Simulation summary

NbRuPtZn (space group I-4m2); DFT (r2SCAN); unscreened plasma energy of free electrons: 5.05 eV; least unscreened plasma energy over polarisations: 3.05 eV; lowest plasmon: 14.06 eV; sunlight absorbed by an opaque piece: 42 %; daylight through a 10 nm film: 14 %; width of hyperbolic range: 0.55 eV
VMoCoPt (space group Pmmm); DFT (r2SCAN); states at the Fermi level per eV per atom of its element (V 3d): 0.71; states at the Fermi level per eV per atom of its element (Mo 4d): 0.61; states at the Fermi level per eV per atom of its element (Co 3d): 0.44; states at the Fermi level per eV per atom of its element (Pt 5d): 0.20
Ni4GaGe3 (space group Pmc21); DFT (r2SCAN); states at the Fermi level: 0.40 per eV per atom
radon tetrafluoride (space group P21/c); r2SCAN+rVV10; electron density of states mass: 5.2 m_e; effective density of conduction states at 300 K: 3e+20 per cm³; distance to the next conduction band: 0.00 eV; hole mass: 2.4 m_e; hole density of states mass: 5.1 m_e; effective density of valence states at 300 K: 2.9e+20 per cm³